Q: What does LDA give for CaRu2P2 (calcium ruthenium phosphide) (I4/mmm)?
A: The D(E) averaged from about 0.2 eV below to about 0.2 eV above E_F is 0.276 states/eV per atom.

Q: What does r2SCAN give for TiGaSi (titanium gallium silicide) (Cmcm) (P = 3 GPa)?
A: The D(E) averaged from about 0.2 eV below to about 0.2 eV above E_F is 0.475 states/eV per atom.

Q: What does MS0 give for Y3CuGa2Al3 (P-62m)?
A: The D(E) averaged from about 0.2 eV below to about 0.2 eV above E_F is 0.404 states/eV per atom.

Q: What does PBEsol give for TiMoGe4 (titanium molybdenum germanide) (C2/m)?
A: The D(E) averaged from about 0.2 eV below to about 0.2 eV above E_F is 0.350 states/eV per atom, the Drude plasma energy ħω_p averaged over directions is 4.625 eV and the orientation-averaged ρλ product is 14.69 10⁻¹⁶ Ω m².

Task: estimate the r2SCAN+D3(BJ) result for Hf3S2Se3Te (P3m1) (under biaxial strain of -0.8% in the (0001) plane).
Answer: D(E) averaged from about 0.2 eV below to about 0.2 eV above E_F 0.171 states/eV per atom, strain energy 1.531 meV atom⁻¹ and ⟨σ_∥⟩ (tension positive) -1.145 GPa

Task: estimate the HISS result for Sr2ZnCd3Al2Si2 (C2).
Answer: D(E) averaged from about 0.2 eV below to about 0.2 eV above E_F 0.202 states/eV per atom

Task: estimate the BEEF-vdW result for the Sc-Ag-Cu-Cd compound ScAgCuCd (F-43m) (fixed ScAgCuIn cell).
Answer: D(E) averaged from about 0.2 eV below to about 0.2 eV above E_F 0.722 states/eV per atom and mean Fermi speed 4.600 10⁵ m/s

Task: estimate the r2SCAN result for the Ba-Pt compound Ba4Pt (Pm-3m).
Answer: D(E) averaged from about 0.2 eV below to about 0.2 eV above E_F 0.755 states/eV per atom, Drude plasma energy ħω_p averaged over directions 2.631 eV and orientation-averaged ρλ product 29.67 10⁻¹⁶ Ω m²

Task: estimate the PBEsol result for the La-Zn-Ga compound La3Zn2Ga (P4/mmm) (under biaxial strain of +1.5% in the (100) plane).
Answer: D(E) averaged from about 0.2 eV below to about 0.2 eV above E_F 1.036 states/eV per atom, strain energy 1.984 meV atom⁻¹ and ⟨σ_∥⟩ (tension positive) 0.911 GPa

Task: estimate the HISS result for fluorite-type AuIn2 (+0.8% strain applied along the [111] axis).
Answer: D(E) averaged from about 0.2 eV below to about 0.2 eV above E_F 0.290 states/eV per atom, mean Fermi speed 14.20 10⁵ m/s, strain energy 0.556 meV atom⁻¹ and uniaxial stress (+ tensile, − compressive) 0.786 GPa

Q: What does PBEsol give for PbTaF6 (lead tantalum fluoride) (R-3)?
A: The D(E) averaged from about 0.2 eV below to about 0.2 eV above E_F is 0.474 states/eV per atom.

Q: What does r2SCAN+SOC give for the Ta-Au compound TaAu (P4/nmm)?
A: The D(E) averaged from about 0.2 eV below to about 0.2 eV above E_F is 0.958 states/eV per atom.

Task: estimate the LDA result for ZrTaNb2N4 (zirconium tantalum niobium nitride) (P3m1).
Answer: D(E) averaged from about 0.2 eV below to about 0.2 eV above E_F 0.208 states/eV per atom

Task: estimate the rev-vdW-DF2 result for the Sr-Pt-Zn compound SrPt2Zn3 (P6/mmm).
Answer: D(E) averaged from about 0.2 eV below to about 0.2 eV above E_F 0.352 states/eV per atom

Task: estimate the LDA result for the Au-In-Ag compound AuInAg2 (P4mm).
Answer: D(E) averaged from about 0.2 eV below to about 0.2 eV above E_F 0.342 states/eV per atom

Q: What does OFR2 give for the Sr-Ag-Ga compound SrAg2Ga (R-3m) (-1.6% strain applied along the [1-100] axis)?
A: The D(E) averaged from about 0.2 eV below to about 0.2 eV above E_F is 0.489 states/eV per atom and the mean Fermi speed is 6.863 10⁵ m/s.

Task: estimate the r2SCAN+rVV10 result for the Sc-Ni-In compound ScNi4In (Cmmm).
Answer: D(E) averaged from about 0.2 eV below to about 0.2 eV above E_F 0.738 states/eV per atom

Task: estimate the LDA (VWN) result for the Ni-Cu-Zn compound NiCu6Zn (P4/mmm).
Answer: D(E) averaged from about 0.2 eV below to about 0.2 eV above E_F 0.350 states/eV per atom

Task: estimate the LAK result for TiIr2Ga (I4/mmm).
Answer: D(E) averaged from about 0.2 eV below to about 0.2 eV above E_F 0.229 states/eV per atom and mean Fermi speed 8.018 10⁵ m/s

Task: estimate the r2SCAN+SOC result for the Ti-Nb compound TiNb5 (Cmmm) (P = 10 GPa).
Answer: D(E) averaged from about 0.2 eV below to about 0.2 eV above E_F 1.400 states/eV per atom

Q: What does r2SCAN give for ordered Zr2.5Ti0.5Sn (I4/mmm)?
A: The D(E) averaged from about 0.2 eV below to about 0.2 eV above E_F is 1.113 states/eV per atom.

Q: What does r2SCAN give for the Ba-Al-Sn compound BaAl2Sn3 (P6/mmm) (fixed BaGa2Sn3 cell) (remark: doubtful)?
A: The D(E) averaged from about 0.2 eV below to about 0.2 eV above E_F is 0.449 states/eV per atom.

Q: What does SCAN+rVV10 give for the Zr-Pd-Ni-In compound Zr2PdNi3In2 (P-4m2)?
A: The D(E) averaged from about 0.2 eV below to about 0.2 eV above E_F is 0.700 states/eV per atom.

Q: What does PBEsol give for C40 TiSi2?
A: The D(E) averaged from about 0.2 eV below to about 0.2 eV above E_F is 0.413 states/eV per atom.

Task: estimate the PBEsol result for CSiGe2 (Pmm2).
Answer: D(E) averaged from about 0.2 eV below to about 0.2 eV above E_F 0.221 states/eV per atom and mean Fermi speed 9.208 10⁵ m/s

Task: estimate the PBEsol result for the V-Pb compound V5Pb (Cmmm).
Answer: D(E) averaged from about 0.2 eV below to about 0.2 eV above E_F 0.915 states/eV per atom, Voigt–Reuss–Hill shear modulus 71.99 GPa, VRH Young's modulus 189.6 GPa, Poisson's ratio from the Hill-averaged bulk and shear moduli 0.317, polycrystalline P-wave velocity 5.527 km/s and v_t (polycrystal) 2.860 km/s

Q: What does PBEsol give for the Sc-Ag-Ga compound Sc2AgGa (P4/mmm)?
A: The D(E) averaged from about 0.2 eV below to about 0.2 eV above E_F is 0.952 states/eV per atom, the Voigt–Reuss–Hill shear modulus is 38.44 GPa, the VRH Young's modulus is 101.0 GPa, the elastic stiffness c11 is 161.3 GPa, the elastic stiffness c12 is 32.65 GPa and the elastic stiffness c13 is 77.01 GPa.

Q: What does r2SCAN+D3(BJ) give for Li2OsCl6 (lithium osmium chloride) (R-3) (remark: doubtful: the run may have ended in a false, metastable or unconverged electronic or spin state)?
A: The D(E) averaged from about 0.2 eV below to about 0.2 eV above E_F is 0.500 states/eV per atom and the spin polarization near the Fermi level is -100 %.

Task: estimate the r2SCAN result for the W-Pd compound W8Pd (I4/mmm).
Answer: D(E) averaged from about 0.2 eV below to about 0.2 eV above E_F 0.778 states/eV per atom, Voigt–Reuss–Hill shear modulus 102.2 GPa, VRH Young's modulus 275.0 GPa, elastic stiffness c11 405.7 GPa, elastic stiffness c12 248.3 GPa and elastic stiffness c13 221.5 GPa

Q: What does LDA give for SrCaZn2Si2 (P-3m1)?
A: The D(E) averaged from about 0.2 eV below to about 0.2 eV above E_F is 0.250 states/eV per atom.

Q: What does HISS give for Ta2WTiC2 (tantalum tungsten titanium carbide) (Pm)?
A: The D(E) averaged from about 0.2 eV below to about 0.2 eV above E_F is 0.207 states/eV per atom.

Q: What does PBEsol give for InAl2P2Bi (P3m1) (remark: doubtful)?
A: The D(E) averaged from about 0.2 eV below to about 0.2 eV above E_F is 0.474 states/eV per atom.